DFT results

A gain peak (mostly the C-H stretch of CH bonded to two C and Ir) in the infrared difference spectrum (after less before, reacting groups only, field normal to the surface, 20 cm-1 line width) of the step O-H* + Ir(MeCp)(chd) → O-Ir(chd)* + MeCpH (chd = 1,3-cyclohexadiene) on (101) surface of α-cristobalite SiO2 with 4.9 Q³ silanols/nm² (1.6 nm² cell) was studied in r2SCAN+rVV10 (remark: such values missed their lab check in r2SCAN+rVV10; the product may have lower forms), where its band position (harmonic approximation) equals 3175 1/cm.